Simulation summary

Calculations on an iron interstitial defect (Feᵢ) in quartz (silica) in P3₂21, no. 154 (charge +2, spin 2, about C1 symmetry, nucleus: O with 2 Si at 1.65 to 1.68 Å and 1 Fe at 2.21 Å, 2.21 Å from the atom with the most spin) with DFT-HSE06 yield a ¹⁷O principal hyperfine coupling constant (smallest in magnitude) of -7.24 MHz, a ¹⁷O A-tensor eigenvalue of intermediate magnitude of -7.70 MHz, a ¹⁷O HFC principal value Aii (greatest in magnitude) of -12.6 MHz and a core-polarization contribution to the ¹⁷O isotropic hyperfine coupling constant of 0.80 MHz.
With DFT-HSE06, we obtain for an oxygen self-interstitial complexed with a silicon-for-hafnium substitution (Oᵢ–Si_Hf) in monoclinic hafnium oxide in P2₁/c, no. 14 (charge +1, spin 1/2, about C1 symmetry, nucleus: O with 1 O at 1.32 Å, 1 Si at 1.83 Å and 1 Hf at 2.68 Å, part of the defect and with the most spin) a ¹⁷O principal hyperfine coupling constant (smallest in magnitude) of 46.5 MHz, a ¹⁷O A-tensor eigenvalue of intermediate magnitude of 49.6 MHz, a ¹⁷O HFC principal value Aii (greatest in magnitude) of -241 MHz and a core-polarization contribution to the ¹⁷O isotropic hyperfine coupling constant of 80.8 MHz.